Calculated properties

AgRbCs4O2Te (#123) by MACE-MPA-0 (machine-learned potential) => volume 38.9 Å³/atom
PtLi2Sb (#216) by HSE06 => volume 15.5 Å³/atom
YScAlN3 (P3m1), -0.8% uniaxial strain along [1-100] by PET-OMAD-S (machine-learned potential) => volume 11.2 Å³/atom
RhClBr2 (#12) by HSE06+D3 => volume 25.5 Å³/atom
W4Nb2TaTi (#12) by BEEF-vdW => volume 16.8 Å³/atom
AlGa2NP2 (#44), biaxially strained by -2% in the (001) plane by r²SCAN => volume 16.3 Å³/atom
PtNiTi2 (#99) by PET-OMat-S (machine-learned potential) => volume 14.9 Å³/atom
GaGd3O (#221), -3.6% [001] uniaxial strain by HSE12s (remark: not the ground state) => volume 21.7 Å³/atom